magnesium mercury sulfide Mg3HgS4 in P-43m by PBEsol+D4 → wavenumber of the lowest-lying optical phonon at the Brillouin zone centre (negative if imaginary) 52.34 cm^-1, mean electronic dielectric constant ε_∞ 5.145, polarization-averaged long-wavelength refractive index 2.268, birefringence Δn (n_e − n_o) 0.000
beryllium gold tin sulfide BeAu2SnS4 in I-4 by PET-OMat-S (machine-learned potential) → atomic volume 21.3 Å³ per atom
Ag2ZnGeTe4 in I-42m by BEEF-vdW → formation enthalpy -0.15 eV atom⁻¹
Hg3SSe2 in P3m1, at 4 GPa by HISS → computed direct band gap 0.418 eV